amorphous InGaZnO4 (cooled at 3 K/ps), O atom (bonded to 1 In, 1 Ga and 1 Zn; 2.63 Å from the defect) at an O vacancy holding one H (charge +1; as H on metal; the missing O was bonded to 1 In, 1 Ga and 2 Zn; nearest metals Ga at 1.9 Å, Zn at 2.1 Å, Zn at 2.5 Å, In at 2.6 Å and Ga at 3.5 Å); r2SCAN meta-GGA (remark: such values missed their lab check; a learned potential made the glass); ¹⁷O NMR quadrupolar coupling parameter C_Q 6.20 MHz; electric-field-gradient (EFG) asymmetry η 0.30